NaAgIn2Se4 (Pc) (2 + 2 superlattice) was studied in DFT-PBEsol, where its mean electron mass equals 0.07 m_e.
ordered Cd0.5Zn0.25Hg0.25S0.5Se0.5 (Pm, monoclinic) (SL with (m, n) = (1, 1)) was studied in Stillinger-Weber (force field), where its bulk modulus equals 64 GPa.
Within LAK, Nb2VTaC2N2 (Pm, monoclinic) (SL with (m, n) = (2, 2)) is found to have a volume of 11 Å³/atom.
Within DFT-r2SCAN, MgGeAsP (P-4, tetragonal) (SL with (m, n) = (2, 2)) is found to have a density of 3.621 g/cm³, a mean distance to the nearest neighbour of 2.422 Å, a lattice constant a of 5.856 Å, a lattice constant c of 10.85 Å, a mean distance from As to its 4 nearest neighbours of 2.512 Å and a mean distance from P to its 4 nearest neighbours of 2.447 Å.
Within DFT-PBE, Ni2Pt3CoFe2 (Pmm2, orthorhombic) is found to have a lattice constant a of 3.702 Å, a lattice constant b of 3.781 Å, a lattice constant c of 7.499 Å, a density of 13.82 g/cm³, a mean distance to the nearest neighbour of 2.597 Å and a mean distance from Ni to its 12 nearest neighbours of 2.633 Å.
Within DFT-PBE, Ta2Nb2AsP3 (Pm) (2 + 2 superlattice) is found to have a density of 9.083 g/cm³, a mean distance to the nearest neighbour of 2.548 Å, a lattice constant a of 6.775 Å, a lattice constant b of 3.359 Å, a lattice constant c of 11.98 Å and a β of the conventional cell of 106.4 °.
Within DFT (LDA), Zn2GeSe2S2 (P-42m, tetragonal) (SL with (m, n) = (2, 2)) is found to have an energy of formation of -0.6 eV/atom.
Au2Bi2PNCl2 (R3m) (1 + 1 superlattice) was studied in rVV10, where its volume equals 25 Å³/atom.
As measured, Rb0.5K0.5Cl (alloy, rock salt, Fm-3m) has a density of 2.434 g/cm³ (300 K, X-ray density). ordered Rb0.5K0.5Cl (P4/mmm, tetragonal) (SL with (m, n) = (1, 1)) was studied in DFT-PBE, where its density equals 2.720 g/cm³, its mean distance to the nearest neighbour equals 3.366 Å, its lattice constant a equals 3.905 Å, its lattice constant c equals 7.825 Å, its mean distance from K to its 8 nearest neighbours equals 3.347 Å and its mean distance from Rb to its 8 nearest neighbours equals 3.422 Å.
Within PBE+D3(BJ), a sheet of VAsBr is found to have a net moment of 0.3 μB/atom.
A sheet of GeSc2Se2Te2 (two layers, parallel, Se over Ge) was studied in rev-vdW-DF2, where its lattice constant a equals 3.967 Å, its mean distance to the nearest neighbour equals 2.721 Å, its height between the outermost atoms equals 24.85 Å and its spacing of the two layers' centres equals 14.03 Å.
Within PET-OMat-S (machine-learned potential), In2CuAgS4 (I-4, tetragonal) is found to have an energy of formation of -0.5 eV/atom.